Q: What does DD-PBE0 on HSE06 geometries give for aluminum substituting for silicon (Al_Si) in quartz (silica) (P3₂21, no. 154) (+1 charge state, S = 1, near-C2 symmetry) (remark: HSE06, which gave the structure, may spread the hole too far)?
A: The N↑ − N↓ summed over all Al atoms is -0.02 electrons, the N↑ − N↓ summed over all O atoms is 2.04 electrons and the N↑ − N↓ summed over all Si atoms is -0.03 electrons.

Q: What does r²SCAN+rVV10 give for the reaction [C5H13O2Si]* + Ru(tmm)(CO)3 → [C5H13O2Si]Ru(tmm)(CO)2* + CO (Ru(tmm)(CO)3 = tricarbonyl(trimethylenemethane)ruthenium) at a full inhibitor layer of trimethoxy(propyl)silane (bound by Si(nPr)(OMe)3 + H* → SiC5H13O2* + CH4O; 2.0 per nm²), less one molecule per cell, on a-TiO₂ with a surface OH coverage of 4.1 per nm² (1.46 nm² supercell) (remark: one patch of a glass that a learned potential made)?
A: The Bader net atomic charge of the reacting O at the saddle point is -1.40 e, the Bader net atomic charge of the reacting Ru at the saddle point is 0.88 e and the Bader net atomic charge of the reacting C at the saddle point is 1.14 e.

Task: estimate the scalar-relativistic CCSD(T) result for the isolated neutral Br–Br diatomic system (ΔE = E_pair − ΣE_atom, lowest electronic state identified) (remark: not checked against measurements).
Answer: interaction potential at an internuclear distance of 2 Å -1.061 eV and interaction potential at an internuclear distance of 2.2 Å -2.001 eV

Task: estimate the RPBE on r²SCAN geometries result for Rh on Mo's site in amorphous Mo2C (mean over sites) (remark: not checked against measurements; a learned potential made the glass).
Answer: substitution energy with bulk Rh and bulk Mo as reference states 0.10 eV

Task: estimate the r2SCAN result for vacancy-assisted silver migration in WC (tungsten carbide) (P-6m2, no. 187) (replacing tungsten, with a tungsten-site vacancy as its partner) (remark: not checked against measurements; activation energies built on it missed their lab check).
Answer: Em in the (001) plane 4.06 eV, upper bound on the migration barrier for three-dimensional diffusion 4.52 eV and highest saddle-point energy for solute jumps, relative to the most stable solute–vacancy pair 2.66 eV

Q: What does HSE06 on r²SCAN geometries give for an O atom (bonded to 1 In and 3 Zn; to 3 Zn without the defect; 3.71 Å from the defect) at interstitial H (charge -1; as a hydroxyl; nearest metals Zn at 2.4 Å, In at 2.5 Å, Zn at 2.6 Å, In at 2.6 Å and Zn at 2.8 Å) in a-InZnO (In:Zn = 1:3) (remark: such values missed their lab check; a learned potential made the glass; metals trap two of the electrons, and in HSE06 such forms are almost never as stable as charge +1; includes a lasting rearrangement of the glass)?
A: The C_Q(¹⁷O) is 1.56 MHz.

Q: What does TASK give for missing O atom with N added, near the boundary of amorphous SiO₂ on amorphous InGaZnO₄ (model 2) (a-InGaZnO₄ side of interface 1, d = 6.6 Å) (remark: one site in one model; shallow levels aren't counted; includes a wider rearrangement of the stack)?
A: The lowest-formation-energy charge state with the Fermi level at the valence band edge of amorphous InGaZnO₄ is 4 e and the stable charge state with the Fermi level at the conduction band minimum of a-InGaZnO₄ is -1 e.

Q: What does rev-vdW-DF2//r²SCAN+rVV10 give for bis(ethylcyclopentadienyl)ruthenium adsorbed on a full inhibitor layer of 1-hexyne (bound by BuCCH → C6H9* + ½ H2; 6.3 per nm²) on bare Ru(0001) slab (1.57 nm² supercell) (remark: not checked against measurements)?
A: The non-dissociative adsorption energy (negative if bound) is -0.53 eV.